DFT results

Crystal	Symmetry	System	Method	Remark	Result
CaPdPtAu4	I-4m2	-	r2SCAN	-	enthalpy of formation -0.44 eV per atom
CrSi4P4	P1	neutral Si interstitial, 36-atom cell	MS-PBEl	-	electronic density of states near the Fermi level (within about 0.4 eV) 0.189 states/eV per atom; spin polarisation near the Fermi level -68.31 %; total magnetic moment per cell 4.002 μ_B; largest single-site spin moment (m_max) 2.169 μ_B
monoclinic In5RbS8	C2/m	chlorine incorporated on the sulfur sublattice (ClS) (site 4 of 4), site fraction 1/16	MACE-MPA-0 (machine-learned potential)	-	substitutional energy -0.85 eV
Sc3GeS2	-	(001) thin film, ~11 Å slab cut parallel to {110} of the cubic parent structure, with Ga occupying the outermost Sc sites	HSE06	-	WF 4.87 eV
monoclinic Ga5InAs5Sb	Pm	neutral copper interstitial defect (Cu_i), pure-element reservoirs, 24-atom supercell	PBEsol	doubtful	defect formation enthalpy ΔH_f 1.45 eV
tetragonal RuYSi	P4/nmm	(100) facet, 6.2 Å thick	HISS	-	electronic density of states near the Fermi level (within about 0.2 eV) 0.551 states/eV per atom
rhombohedral AlPtCoTi	R3m	scandium incorporated on the titanium sublattice (ScTi), site fraction 1/8	r2SCAN	-	substitutional energy 0.11 eV
TaVO5	P4/n	(100) surface, 13.6 Å film	PBEsol	-	calculated VBM–CBM gap 1.77 eV
monoclinic GaCsS3	P21/c	tin incorporated on the gallium sublattice (SnGa), site fraction 1/8	PBEsol	-	substitutional energy 1.84 eV
Ti4Nb4Rh	I4/mmm	-	PET-MAD-S 1.6 (machine-learned potential)	without LO-TO splitting	highest optical phonon frequency at Γ 269 cm⁻¹
Rb2CdZn2S4	C2/m	neutral Zn vacancy, 36-atom cell, from the pure elements	vdW-DF	doubtful: it includes the strain energy of another functional's geometry	defect formation enthalpy ΔH_f 3.05 eV
monoclinic Pt2S2SeTe	Cm	neutral selenium antisite on the tellurium site (SeTe) (site 2 of 2), 36-atom host supercell	N12	-	electronic density of states near the Fermi level (within about 0.4 eV) 0.211 states/eV per atom